Relaxed structures from a DFT study of a regular Si atom (as a self-trapping site) near the interface of SiO2 on Si3N4

They can include metastable forms and reference structures, such as a clean host or a free molecule. Learned potentials proposed many of the starting structures, and made any amorphous part.

A periodic cell (H22N162O150Si194, charge -1, net moment 1 μB), relaxed in HSE06:
528
Lattice="11.3 11.3 0 -11.3 11.3 0 0.0291 0.0511 25.4063" pbc="T T T"
O 8.434 8.87 0.012
O -5.001 10.149 0.134
Si -4.427 8.633 0.238
O 6.33 10.189 0.167
N 1.801 6.507 0.29
Si 6.884 8.663 0.275
Si -8.083 9.731 0.304
Si 3.213 9.761 0.317
O -0.816 10.611 0.337
O -2.292 5.91 0.351
N -0.586 7.897 0.434
O 10.52 10.597 0.354
O -2.282 17.206 0.368
N 1.8 17.774 0.357
N -0.571 19.174 0.45
Si -1.688 2.224 0.7
Si -1.666 13.559 0.708
N -7.099 8.373 0.81
N 4.217 8.437 0.837
O 5.008 17.225 0.793
O 5.034 6.023 0.852
N 1.673 9.3 0.876
N 1.685 20.564 0.885
Si 1.121 1.957 1.011
O -0.244 2.893 0.968
O -0.217 14.259 0.957
Si 3.461 3.887 1.145
N -7.523 11.145 1.079
N 3.777 11.179 1.105
Si 1.151 13.334 1.072
Si -5.197 16.144 1.077
Si 6.138 16.099 1.086
N -3.006 3.085 1.307
Si -5.792 10.924 1.274
Si 5.506 10.931 1.303
N -2.998 14.409 1.287
Si 3.483 15.14 1.34
O 2.544 2.569 1.43
Si -1.277 6.625 1.391
Si -1.288 17.922 1.418
N -5.044 12.361 1.592
N 6.264 12.357 1.649
O 2.553 13.856 1.689
N -6.241 14.845 1.662
N 5.092 14.827 1.741
N -4.664 7.975 1.827
Si 1.539 6.134 1.888
N 6.647 8.019 1.867
Si -0.686 11.137 1.895
Si 10.628 11.132 1.914
N -2.045 12.187 1.851
N 9.253 12.154 1.859
N -0.09 5.516 1.982
N -0.091 16.817 2.012
Si 1.528 17.44 1.978
Si -3.541 12.917 2.069
Si 7.774 12.896 2.11
N 0.697 0.875 2.247
N 0.67 12.197 2.227
N 2.718 4.952 2.264
N 2.719 16.272 2.35
N -4.175 5.289 2.427
Si -6.257 8.432 2.371
Si 5.041 8.456 2.389
N -4.191 16.603 2.428
Si 1.307 9.198 2.564
Si 1.31 20.498 2.58
Si -5.814 13.502 2.665
Si 5.52 13.475 2.744
Si -3.252 3.899 2.807
N -6.091 10.073 2.795
N 5.205 10.093 2.83
Si -3.277 15.211 2.789
Si -3.892 6.929 2.944
N -2.14 7.111 2.891
H -1.023 9.058 2.933
N -0.316 9.781 2.862
Si -7.547 11.033 2.869
Si 3.752 11.041 2.892
N -2.146 18.408 2.908
H -1.019 20.347 2.946
N -0.31 21.068 2.874
N 1.48 7.545 3.048
Si -3.906 18.24 2.956
N 1.481 18.848 3.087
Si -0.295 4.617 3.425
N -4.258 13.875 3.389
N 7.078 13.865 3.437
H 3.628 6.92 3.459
N -8.908 10.186 3.514
N 2.379 10.195 3.513
Si -0.325 15.921 3.458
H 3.613 18.226 3.47
N -7.02 12.594 3.587
N 4.3 12.589 3.647
N 0.91 3.425 3.706
N -1.789 3.85 3.733
N -6.888 7.5 3.685
N 4.407 7.514 3.695
N -1.819 15.155 3.73
Si 0.721 1.703 3.826
Si 2.419 4.247 3.779
Si 0.705 13 3.835
N 0.873 14.731 3.75
Si 2.377 15.545 3.857
H -1.56 1.88 4.096
H -1.583 13.152 4.081
N -0.822 1.301 4.462
Si -1.63 6.71 4.52
N -0.836 12.592 4.459
Si -1.647 18.014 4.539
N -0.125 5.988 4.63
N -4.469 7.377 4.574
N 6.829 7.378 4.59
N 2.439 5.666 4.682
Si 1.358 6.912 4.68
N 2.415 16.972 4.739
N -0.139 17.297 4.651
Si 1.341 18.221 4.728
N -9.335 12.445 4.912
N 1.953 12.445 4.913
N 3.449 3.529 4.958
N 3.421 14.829 5.009
N -2.852 5.551 5.106
Si -9.403 10.722 5.096
Si 1.889 10.717 5.094
Si -7.771 13.169 5.081
Si 3.516 13.166 5.113
N -2.86 16.851 5.127
Si -6.051 7.206 5.151
Si 5.243 7.209 5.154
H -3.904 13.768 5.192
H 7.428 13.773 5.198
Si -2.251 4.02 5.447
Si -2.275 15.311 5.446
N 0.323 10.413 5.676
N 0.329 21.714 5.674
N -2.027 7.774 5.837
Si -1.017 11.607 5.78
Si 10.288 11.612 5.779
Si 3.308 4.984 5.923
Si -3.505 6.844 5.91
N -3.248 14.004 5.947
Si -3.517 18.145 5.927
N -2.036 19.075 5.853
N 4.865 5.667 6.014
N 8.074 14.016 5.96
Si 3.309 16.293 5.964
N 4.871 16.965 6.016
N 1.869 7.681 6.186
N -8.228 10.14 6.239
N 3.063 10.14 6.242
N 1.859 18.997 6.218
N -2.378 10.678 6.271
N 8.923 10.682 6.271
H -0.444 16.271 6.345
H -0.427 4.987 6.355
H -5.747 10.666 6.42
H 5.547 10.669 6.427
N -1.112 4.301 6.649
N -6.234 8.27 6.551
N 5.063 8.275 6.552
N -1.118 15.573 6.637
N -7.117 12.834 6.666
N 4.172 12.831 6.69
Si -7.942 8.522 6.794
Si 3.352 8.515 6.781
Si -2.003 9.078 6.882
Si -2.009 20.384 6.89
Si -7.02 11.133 6.961
Si 4.272 11.127 6.971
N -0.571 0.845 7.323
N 2.279 5.157 7.342
N -0.572 12.146 7.322
N -4.291 6.55 7.386
Si 0.354 10.636 7.379
N 2.286 16.47 7.378
Si -5.514 16.571 7.424
Si 5.799 16.569 7.423
N -4.303 17.853 7.401
Si 0.354 21.935 7.378
Si -3.833 13.785 7.54
Si 7.474 13.79 7.545
N -5.236 14.843 7.646
N 6.066 14.84 7.647
Si 1.832 6.782 7.714
N -3.603 9.155 7.731
N 7.689 9.162 7.733
Si -3.319 10.889 7.742
Si 7.978 10.894 7.74
Si 1.836 18.093 7.743
Si -4.969 8.129 7.84
Si 6.321 8.135 7.843
N -0.541 9.28 7.946
N -4.503 12.165 7.911
N 6.797 12.17 7.913
N -0.543 20.582 7.95
N -9.668 11.504 8.138
N 1.63 11.505 8.143
Si -6.621 13.844 8.072
Si 4.68 13.845 8.085
Si -1.041 3.792 8.238
Si -1.043 15.086 8.233
N 0.591 3.152 8.272
N 3.162 7.683 8.312
N 0.592 14.453 8.273
N 3.173 18.991 8.326
Si 0.536 1.49 8.408
Si 0.533 12.79 8.41
N -2.368 2.714 8.504
N -2.373 14.011 8.498
Si 1.964 4.062 8.611
Si 1.961 15.362 8.63
N -7.085 10.845 8.691
N 4.213 10.843 8.699
N 4.898 5.538 8.843
N 4.914 16.841 8.843
N 0.589 6.944 8.923
N -8.031 14.382 8.869
N 3.272 14.389 8.883
N 0.591 18.251 8.943
N -2.425 11.157 9.183
N 8.876 11.158 9.181
Si -5.637 11.669 9.226
Si 5.663 11.669 9.229
Si 0.246 8.595 9.288
Si 0.241 19.904 9.296
Si 4.294 7.014 9.428
Si -8.705 10.967 9.425
Si 2.593 10.966 9.43
Si 4.307 18.313 9.434
N -5.673 8.142 9.457
N 5.613 8.146 9.456
N -1.074 4.859 9.582
Si -1.892 12.754 9.572
Si 9.413 12.752 9.572
N -1.073 16.155 9.576
H -6.024 16.285 9.601
H 5.285 16.281 9.6
N -6.205 13.157 9.697
N 5.095 13.155 9.706
N 1.695 9.542 9.859
N 1.693 20.847 9.86
N -0.208 1.259 9.966
N -0.213 12.563 9.968
H -1.913 4.817 10.139
N 1.718 4.834 10.146
H -1.933 16.154 10.102
Si 0.254 5.74 10.188
N 1.71 16.128 10.163
Si 0.249 17.038 10.197
N -4.833 10.648 10.292
N 6.467 10.647 10.291
Si -7.735 13.594 10.402
Si 3.565 13.593 10.412
Si -3.248 11.178 10.672
Si 8.052 11.178 10.669
N -8.889 12.291 10.66
N 2.407 12.291 10.665
Si -5.422 9.135 10.834
Si 5.87 9.136 10.833
N -0.391 8.673 10.881
N -0.391 19.98 10.89
N 3.866 6.49 11.024
H -2.499 7.033 11.036
N -2.857 12.874 10.971
N 8.447 12.872 10.971
N 3.871 17.786 11.027
H -2.495 18.338 11.034
Si 2.931 5.02 11.337
Si 2.931 16.319 11.345
Si 0.656 0.853 11.364
Si 0.651 12.155 11.366
Si 1.175 9.206 11.455
Si 1.18 20.508 11.457
N -7.634 14.771 11.702
N 3.668 14.772 11.709
N -0.125 6.248 11.829
Si -1.323 7.532 11.761
N -0.127 17.55 11.835
Si -1.322 18.835 11.766
O -4.241 8.743 11.915
O 7.053 8.741 11.911
N -6.817 9.161 11.905
N 4.477 9.164 11.905
N -2.591 10.758 12.227
N 8.707 10.754 12.225
Si -7.527 7.63 12.309
Si 3.768 7.631 12.308
N -10.342 10.671 12.268
N 0.948 10.67 12.266
N 2.042 8.012 12.392
N 2.047 19.311 12.391
Si -2.216 12.47 12.482
Si 9.086 12.466 12.482
N -0.507 1.584 12.588
N -0.512 12.889 12.591
O 2.236 5.413 12.766
O 2.24 16.718 12.774
Si 1.158 6.613 12.924
O -5.706 16.03 12.938
O 5.604 16.031 12.941
Si 1.16 17.916 12.927
Si -3.852 9.933 12.998
Si 7.441 9.933 12.991
N -5.202 11.055 13.024
N 6.091 11.055 13.022
N -1.689 8.162 13.312
Si -6.675 10.232 13.303
Si 4.617 10.232 13.304
Si -6.784 14.825 13.251
Si 4.522 14.829 13.254
N -1.691 19.456 13.318
H -1.114 8.972 13.515
O -8.019 11.116 13.501
O 3.268 11.109 13.507
H -1.123 20.27 13.523
O -5.897 13.532 13.584
O 5.402 13.533 13.588
N -6.637 7.047 13.748
N 4.656 7.048 13.746
O -3.262 12.942 13.658
O 8.035 12.94 13.652
Si -9.578 10.743 13.785
Si 1.707 10.74 13.785
Si -5.285 5.958 13.913
O -3.84 6.75 13.887
Si -4.79 12.441 13.944
Si 6.509 12.439 13.943
Si -5.295 17.254 13.914
O -3.849 18.044 13.884
Si 0.116 1.869 14.131
Si 0.114 13.178 14.132
O 1.155 3.092 14.228
O 1.166 14.393 14.208
O 0.839 6.882 14.503
Si -2.883 7.938 14.519
O 0.846 18.189 14.506
Si -2.894 19.232 14.515
O 3.582 3.716 14.608
N -3.727 9.439 14.65
N 7.57 9.436 14.64
O -10.342 11.872 14.609
O 0.943 11.871 14.608
O 3.589 15.027 14.611
O 1.509 9.424 14.668
O 1.535 20.727 14.671
N -6.444 9.54 14.887
N 4.854 9.539 14.887
O -1.069 2.092 15.181
Si -6.773 7.914 15.238
Si 4.519 7.913 15.236
O -1.054 13.432 15.196
O -5.089 5.161 15.321
O -5.106 16.456 15.321
Si 2.234 3.288 15.437
Si 2.233 14.595 15.424
Si 1.53 8.021 15.451
O -4.903 11.829 15.457
O 6.398 11.826 15.455
Si 1.542 19.325 15.453
Si -5.017 10.193 15.63
Si 6.287 10.188 15.621
O 3.049 7.628 15.816
O 3.059 18.925 15.825
O -2.176 7.753 15.956
O -2.202 19.048 15.959
O -5.657 7.396 16.323
O 5.626 7.388 16.326
O -8.883 13.179 16.271
O 2.405 13.183 16.253
O 1.537 4.371 16.473
O 1.532 15.682 16.456
Si -4.955 5.969 16.712
Si -4.983 17.256 16.718
Si -1.07 1.969 16.784
Si -1.062 13.282 16.798
O -0.807 17.095 16.839
O -0.77 5.816 16.868
O 0.831 8.245 16.878
O 0.831 19.549 16.875
Si -1.988 6.8 17.248
O -5.181 9.981 17.241
O 6.149 9.964 17.23
O 8.744 12.831 17.162
O -2.557 12.868 17.17
Si -2.016 18.085 17.242
O 0.086 0.968 17.279
O -3.465 6.105 17.335
O 0.08 12.255 17.274
O -3.491 17.393 17.34
Si 0.213 4.654 17.415
Si -9.61 12.203 17.401
Si 1.686 12.194 17.379
Si 0.21 15.97 17.399
O -0.749 3.373 17.464
O -9.336 10.58 17.505
O 1.971 10.576 17.485
O -0.707 14.663 17.513
O -5.849 16.407 17.741
O 5.486 16.422 17.742
Si 1.234 9.245 18.105
Si 1.215 20.551 18.106
O 4.684 14.095 18.386
O -6.645 14.107 18.496
Si -5.479 10.781 18.631
Si 5.83 10.764 18.612
Si -3.342 13.102 18.553
Si 7.973 13.075 18.55
O 7.279 14.539 18.595
O -4.046 14.557 18.602
O -1.642 7.527 18.666
O -0.191 9.693 18.737
O -4.468 12.003 18.694
O 6.831 11.994 18.701
O 2.264 12.871 18.735
Si 5.809 15.207 18.74
O -1.654 18.81 18.658
O -0.213 20.983 18.74
O -6.927 11.476 18.819
O 4.379 11.464 18.756
O -9.052 12.872 18.765
Si -5.514 15.229 18.782
O 0.587 4.996 18.928
O 0.586 16.386 18.898
Si 3.828 12.941 19.137
O 2.118 8.393 19.185
Si -7.503 12.943 19.224
O 2.094 19.695 19.192
Si -1.31 8.857 19.559
Si -1.336 20.141 19.554
O -2.269 12.815 19.713
O 9.051 12.773 19.703
O -2.73 9.586 19.777
O 8.547 9.573 19.773
O -5.254 9.837 19.933
O 6.025 9.825 19.92
O 5.742 15.929 20.174
O -5.538 15.982 20.196
O 3.833 17.864 20.216
O 3.804 6.541 20.29
Si 0.727 4.964 20.538
Si 2.484 7.474 20.504
Si 0.733 16.267 20.5
Si 2.501 18.769 20.481
O 3.917 13.405 20.678
O 1.84 15.112 20.725
O 1.847 3.843 20.826
O -7.459 13.361 20.777
O 1.25 6.471 20.878
Si -3.92 9.84 20.861
Si 7.353 9.835 20.856
O 1.308 17.738 20.917
O -0.689 8.773 21.064
Si 4.84 16.913 21.084
O -0.718 20.043 21.062
Si 4.835 5.608 21.151
Si -2.337 12.299 21.245
Si 8.941 12.285 21.244
O -0.661 4.541 21.318
O -0.65 15.845 21.287
O -3.633 11.325 21.498
O 7.633 11.325 21.479
Si 3.129 14.54 21.513
Si 3.104 3.228 21.635
O 10.198 11.347 21.624
O -1.058 11.385 21.589
O 2.837 8.493 21.716
O 2.863 19.755 21.722
O 4.059 4.477 22.013
O -5.509 6.534 21.978
O 5.8 6.543 22.018
O -4.024 8.698 22.005
O 7.259 8.716 22.015
O -2.343 13.713 22.038
O 8.898 13.713 22.007
O 3.996 15.836 21.959
Si -0.451 9.992 22.143
Si -0.484 21.253 22.151
O 1.121 10.321 22.358
O 1.097 21.552 22.362
Si -1.275 3.511 22.457
Si -1.269 14.86 22.465
O 2.651 13.764 22.819
O -0.066 2.551 22.895
Si -4.481 7.392 22.876
Si 6.806 7.421 22.914
O -8.701 13.772 22.941
Si -9.129 9.206 22.966
Si 2.177 9.248 22.975
O -0.022 13.999 23.006
O -3.213 6.459 23.27
O -3.198 17.809 23.288
O -1.192 9.524 23.496
O -1.17 20.762 23.523
O -1.982 4.286 23.698
Si 1.4 14.248 23.688
O -1.986 15.64 23.689
Si 1.26 2.76 23.787
O 1.205 8.251 23.791
O 1.458 15.925 23.756
O 1.27 19.443 23.801
O 3.71 6.713 24.016
O 3.679 17.844 24.017
O -8.091 9.824 24.058
O 3.209 9.876 24.071
O 1.181 4.267 24.336
Si 2.431 5.524 24.347
Si -2.959 5.343 24.435
N -5.181 7.784 24.39
N 6.152 7.822 24.436
Si -2.976 16.683 24.442
Si 2.544 16.806 24.594
H -1.747 13.119 24.744
H 9.491 13.087 24.739
O 1.275 1.545 24.884
O 1.496 13.199 24.918
O 3.493 4.411 25.041
O -4.373 4.755 25.025
O -4.384 16.095 25.025
Si -6.586 7.167 25.138
Si -1.34 9.289 25.085
Si -1.328 20.584 25.118
Si 4.701 7.218 25.152
O 3.355 15.54 25.198
O -2.861 8.9 25.337
Si 1.078 8.009 25.377
Si 1.078 19.291 25.394
